First-principles data

HSE06 gives interstitial H next to interstitial H in 3C-SiC [F-43m] (remark: shallow levels aren't counted) a most positive stable net charge of 2 e and a most negative thermodynamically stable charge state of 0 e. HSE06 predicts that the Ba_Hf–Ca_Hf complex in monoclinic HfO2 [P2_1/c] (remark: the host may rearrange around Ba_Hf–Ca_Hf(+1); a lower state of Ba_Hf–Ca_Hf(+1) may be missing; shallow levels aren't counted) has a most positive stable net charge of 1 e.